Computed values

* tetragonal SrCrO3 (strontium chromite) [P4/mmm]: r2SCAN+U net magnetization 0.0 μB/atom
* Ag2MnTeO6 [P-31c], neutral O vacancy, O-rich: r2SCAN+U defect formation enthalpy ΔH_f 2.7 eV